We ran rVV10 on C₂H₆Hg (P2₁/c, no. 14) ([001]–[010] shear strain: +2.25%) and found that its E(ε) − E(0) is 0.108 meV atom⁻¹ and its shear stress τ is 0.158 GPa. We ran evGW@r2SCAN on Mg₂AgAlTe₄ (I-42m, no. 121) ((100) biaxial strain, ε = -0.5%) and found that its calculated bandgap energy is 3.30 eV.